Computed values

With PBEsol, we obtain for WSe3 (space group Pm-3m) an electronic DOS in a window of about ±0.2 eV centered on the Fermi energy of 0.733 states/eV per atom and a ΔE relative to P4/ncc of 311.2 meV per atom.